Cd2Ag4CS2 in P4/mmm, P = 1.5 GPa by GGA-PBE => computed band-gap energy 0.00 eV
SnSi7 in P3m1 by GFN1-xTB (tight binding) => computed band-gap energy 0.00 eV